| formula | symmetry | system | functional | result |
|---|---|---|---|---|
| MgPd₂Ga | Fm-3m | - | DFT-r2SCAN | net moment 0.0 μB/atom |
| Y₅Ir₂O₁₂ | C2/m | - | DFT-r2SCAN | largest atomic moment 0.62 μB; magnetisation 0.00 T; lead of parallel spins over the best other order -3 meV per magnetic atom |
| CsZr3Te2 | P4/nmm | - | r2SCAN+rVV10 | energy of formation -0.8 eV/atom |
| SrHg4O5 | I4/m | - | DFT-r2SCAN | energy of formation -0.8 eV/atom |
| SrCu | P6₃/mmc | - | DFT-r2SCAN | energy of formation -0.1 eV/atom |
| AlVO₄ (01-12) | P3₁21 | - | DFT-r2SCAN | surface energy 0.8 J/m2 |
| La₄Zn₂O | I4/mmm | - | r2SCAN+rVV10 | bulk modulus 60 GPa |
| AgGa(CO₃)₂ | R-3 | - | r2SCAN+rVV10 | net moment 0.0 μB/atom |
| YThN2 | R-3m | (10-17) surface | r2SCAN+rVV10 | work function 2.5 eV |
| Hf3Ti3C2N3 | Cm | dilute Cu solute | DFT-r2SCAN | heat of solution of Cu 2.79 eV; heat of solution of Cu at saturation 2.89 eV; change of volume by one atom of Cu 10.4 Å³ |
| Zn₅Ga₁₆Ge₃As₂₄ | P2 | - | DFT-r2SCAN | net moment 0.0 μB/atom |
| Ti2Co2AlSi | P21/m | (201) surface | DFT-r2SCAN | work function 4.2 eV |
| Ni17CuSn4TeSe3 | P4mm | - | DFT-r2SCAN | mean surface energy of the equilibrium shape 0.65 J/m²; share of the equilibrium shape on its main form of face 69 %; flatness of the equilibrium shape 4.28; elongation of the equilibrium shape 1; sphericity of the equilibrium shape 0.65; formation energy of a 5 nm particle -0.065 eV per atom |
| La₂Si | P-62m | - | DFT-r2SCAN | density 5.75 g/cm³; energy above competing phases 6 meV/atom; cohesive energy 4.77 eV/atom; states at Fermi level 0.84 per eV per atom |
| Zr₄VMo₁₂SbO₄₈ | P3 | - | r2SCAN+rVV10 | volume 15 Å³/atom |
| CaNi2Ga2 | I4/mmm | (001) surface | DFT-r2SCAN | surface energy 1.2 J/m2 |
| CsLuO₂ | P6₃/mmc | - | r2SCAN+rVV10 | energy of formation -2.9 eV/atom |
| Ca₃(AsO₄)₂ | R-3m | - | DFT-r2SCAN | net moment 0.0 μB/atom |
| Ag₃AlO₄ (1 1 0) | P-43n | - | DFT-r2SCAN | surface energy 0.8 J/m2 |
| Cd₃₁CmAsTe₂₄S₇ | Cm | - | r2SCAN+rVV10 | volume 32 Å³/atom |
| Na3Li(SO4)2 | P-1 | - | DFT-HSE06 | calculated band gap 7.5 eV |
| PaPt5Si | P4/mmm | - | DFT-r2SCAN | bulk modulus 220 GPa |
| Zn₃TeSe₂ | Cc | - | DFT-HSE06 | calculated least direct gap 2.27 eV |
| LiTaTeO₆ | R3 | - | DFT-r2SCAN | bulk modulus 125 GPa |